formula & symmetry & system & functional & remark & result \\
\hline
Ag1 Se5 Sn4 & I4/m, tetragonal & - & LDA & - & density of states within about 0.2 eV of the Fermi level 0.356 states/eV per atom \\
In3 Ni2 & P-3m1, trigonal & Bi incorporated on the In sublattice (11-fold site), 1 in 18 & GGA-PBEsol & doubtful: the average over energy may be far from the value at the Fermi level itself, and can even change the other way & density of states within about 0.4 eV of the Fermi level 0.354 states/eV per atom \\
ZrVAg & P4/nmm & (101) surface, 11.8 Å film & r2SCAN+SOC & - & density of states within about 0.2 eV of the Fermi level 0.965 states/eV per atom \\
Cd1 Cl2 O2 Pb1 Sr1 & Cm, monoclinic & neutral Pb-on-Cd antisite, 28-atom cell, from the pure elements & BEEF-vdW & doubtful: it includes the strain energy of another functional's geometry & defect formation energy 0.79 eV \\
Ca1 Hf4 S8 & R-3m, rhombohedral & neutral Hf-site vacancy (site 2 of 2), 26-atom cell & r²SCAN & - & mean outward shift of the defect site's first shell of neighbours 0.040 Å; largest shift of a host atom 0.270 Å \\
Au1 P1 Sr1 & P-6m2, hexagonal & (11-20) face, 4.3 Å film & r²SCAN & - & mean distance to the nearest neighbour 2.596 Å; distance between the film's outermost nuclei 2.197 Å; shortest distance between two atoms 2.382 Å \\
V5RuSi2 & P-4m2 & - & HSE & - & density of states within about 0.4 eV of the Fermi level 0.373 states/eV per atom \\
Bi1 Ga1 Sb2 Se6 & - & neutral Sb-site vacancy (5-fold site) in a sheet, 20-atom cell, from the pure elements & HSE & doubtful: it includes the strain energy of another functional's geometry & defect formation energy 0.99 eV \\
Ag3 Co1 Ni3 Ru1 & P1, triclinic & - & r²SCAN & doubtful & energy of mixing from RuCo4Ag3 and RuNi4Ag3 in the Cm structure 0.807 meV/atom \\
Ir3 Ru1 & I4/mmm, tetragonal & Co incorporated on the Ir sublattice (site 2 of 2), 1 in 24 & r²SCAN & doubtful & substitution energy 0.30 eV \\
Pb3 Se2 Sn3 Te4 & Cm, monoclinic & neutral Pb-on-Te antisite (site 2 of 4), 36-atom cell, from the pure elements & BEEF-vdW & doubtful: it includes the strain energy of another functional's geometry & defect formation energy 1.89 eV \\
K2 Li2 S4 Th1 & C2/m, monoclinic & (010) face, 6.2 Å film & PET-MAD-S 1.6 (machine-learned potential) & - & surface energy 0.80 J/m² \\
CaAu2In2 & I4/mmm & (100) surface, 6.5 Å film & rMS-RPBEl & doubtful & density of states within about 0.2 eV of the Fermi level 0.673 states/eV per atom \\
BaSrSnO4 & Cmcm & Ag substituting for Sr, 1 in 6 & GGA-PBEsol & - & substitution energy 7.01 eV \\
Al5 In1 & P4/mmm, tetragonal & (110) face, 4.2 Å film & GAM & - & calculated band gap 0.00 eV \\
At3 K1 Rb2 & P-3m1, trigonal & (11-20) face, 7.8 Å film & r²SCAN & - & electron affinity 1.82 eV \\
Ni6 P4 Sc1 & P-6m2, hexagonal & neutral interstitial H atom, 33-atom cell, from the pure elements & MS-PBEl & doubtful: it includes the strain energy of another functional's geometry & defect formation energy 1.44 eV \\
Br4 Cl2 Rb2 Tc1 & I4/mmm, tetragonal & (101) face, 11.7 Å film & r²SCAN & - & surface energy 0.10 J/m² \\
Ca1 Cl3 Rb1 & P4/mbm, tetragonal & (101) face, 4.4 Å film & LDA & - & ionization potential 6.85 eV \\
ScZr2Co & Pnma & (110) surface, 7.6 Å film & HSE & - & calculated band gap 0.00 eV \\
Cr2 N6 Nb1 Ti3 & P3m1, trigonal & neutral interstitial O atom, 48-atom cell & r²SCAN & - & density of states within about 0.4 eV of the Fermi level 0.336 states/eV per atom; spin polarisation near the Fermi level -3.28 %; net spin moment of the cell 20.62 μB; largest spin moment on one atom 2.438 μB \\
Ta2Mo & P-3m1 & - & r2SCAN+SOC & doubtful: it includes the strain energy of another functional's geometry & energy of formation -0.11 eV per atom \\
Al1 Ga1 Pt1 Sc1 & - & (110) thin film, about 12 Å thick (on the ordered crystal's own axes) & rev-vdW-DF2 & - & work function 3.53 eV \\
CsLaTe2 & R-3m & (11-20) surface, 7.0 Å film & HSE & - & ionization potential 4.30 eV \\